Compound; Space group; System; Functional; Remark; Result; measured
Nb₃N; Pnma; (001) surface, 8.1 Å film; vdW-DF-cx; -; work function 3.74 eV; -
K₃OBr; P4/mbm; (100) surface, 14.5 Å film; DFT-r2SCAN; -; ionization energy 1.53 eV; -
Ag₂Al; Cm; (010) surface, 4.4 Å film; DFT-PBEsol; -; density of states within about 0.2 eV of the Fermi level 0.455 states/eV per atom; -
ZrHfPd₂; Cmmm; -; DFT (LDA); -; density of states within about 0.4 eV of the Fermi level 0.929 states/eV per atom; -
Ti4N2PSb; P-6m2; neutral Ti-on-Sb antisite, 32-atom cell; TM; -; density of states within about 0.4 eV of the Fermi level 0.561 states/eV per atom; -
Rb₂OsF₆; Fm3̄m; -; OFR2; -; "density of states within about 0.4 eV of the Fermi level 0.464 states/eV per atom; spin polarisation near the Fermi level -99.90 %; largest spin moment on one atom 1.540 μB"; -
BaSr₂Zn; C2/m; indium-on-zinc substitution, 1 in 8; vdW-DF2; -; density of states within about 0.4 eV of the Fermi level 1.056 states/eV per atom; -
CsKHf₂Te₄; Pm; -; HISS; -; calculated band gap 0.00 eV; -
Ti2PdN; R-3m; -; MACE-MPA-0 (machine-learned potential); -; energy of formation -1.18 eV/atom; -
ZrTiAg; P4/nmm; (100) surface, 10.4 Å film; DFT-PBEsol; -; calculated band gap 0.00 eV; -
Li8S3O; Pm-3m; -; AM05; doubtful: the cell and its end members may not have kept one structure; energy of mixing from Li2S and Li2O in the Fm-3m structure 77.91 meV/atom; -
MgTi₂Rh₃; P4/mmm; -; OFR2; -; density of states within about 0.4 eV of the Fermi level 0.776 states/eV per atom; -
BaSiF6; R-3m; -; PET-MAD-S 1.6 (machine-learned potential); -; energy of formation -3.86 eV/atom; formation enthalpy = -2894 kJ/mol (298 K)
PdAg; P-6m2; (11-20) surface, 4.2 Å film; BLYP; -; work function 4.32 eV; -
Sr₂Au₄Ga₃Al; P4̄m2; neutral gallium self-interstitial, 30-atom cell; DFT-r2SCAN; -; largest shift of a host atom 2.326 Å; -
TiVAs; P4/nmm; (100) surface, 8.9 Å film; DFT-HSE06; doubtful: it includes the strain energy of another functional's geometry; surface energy 2.18 J/m2; -
HfPtS4; C2/m; sheet, 1 layer; rev-vdW-DF2; -; calculated band gap 1.26 eV; -
CdSn₄Te₅; I4/mmm; neutral cadmium-on-tellurium antisite defect (next to 4 Cd and 2 Sn), 50-atom cell; DFT-r2SCAN; -; density of states within about 0.4 eV of the Fermi level 0.186 states/eV per atom; -
SiGe; R3m; neutral missing silicon atom (site 8 of 8), 48-atom cell; GFN1-xTB (tight binding); -; calculated gap between filled and empty levels 0.000 eV; -
Fe2RuCo5Ni2; Cm; -; DFT-r2SCAN; -; "density of states within about 0.4 eV of the Fermi level 0.876 states/eV per atom; spin polarisation near the Fermi level -53.91 %; largest spin moment on one atom 2.777 μB"; -
Y3CuGa2Al3; P31m; neutral Al vacancy, 27-atom cell; DFT-r2SCAN; -; density of states within about 0.4 eV of the Fermi level 0.356 states/eV per atom; -
Pd₃S₈; R3̄; neutral hydrogen interstitial, 33-atom cell; DFT-PBEsol; -; density of states within about 0.4 eV of the Fermi level 0.487 states/eV per atom; -
CdHg₃Se₃Te; R3m; neutral missing selenium atom, 32-atom cell, from the pure elements; DFT (LDA); doubtful: it includes the strain energy of another functional's geometry; defect formation energy 2.23 eV; -
TiPd₆Bi; P4/mmm; neutral missing palladium atom (next to 2 Bi, 8 Pd and 2 Ti), 32-atom cell, from the pure elements; DFT-HSE06; doubtful: it includes the strain energy of another functional's geometry; defect formation energy 1.70 eV; -
Mo4Se2STe5; Cm; -; GLLB-SC; -; hole mass (harmonic mean over directions) 1.565 m_e; -
Ta3Nb2N5; P-6m2; -; AM05; -; density of states within about 0.4 eV of the Fermi level 0.122 states/eV per atom; -
Hf5CN4; C2/m; (100) surface, 18.5 Å film; r2SCAN+SOC; -; calculated band gap 0.00 eV; -
MnNiCu₂; I4̄m2; (100) surface, 3.6 Å film; DFT-PBEsol; -; work function 4.49 eV; -
MgCdHg6S8; P-42m; -; DFT-HSE06; -; "calculated widest gap near the Fermi level 1.046 eV; calculated gap between filled and empty levels 1.046 eV"; -
Cd₄Hg₃Te₇; C2; zinc-on-cadmium substitution (site 3 of 4), 1 in 8; DFT-r2SCAN; -; substitution energy 0.07 eV; -
Ba₂GaSnAs; P2₁/m; (100) surface, 22.6 Å film; HSE12s+SOC; -; ionization energy 3.03 eV; -
Li₂TlAsI₆; -; (112̄0)-oriented slab, about 11 Å thick (on the ordered crystal's own axes); DFT (LDA); -; electron affinity 4.65 eV; -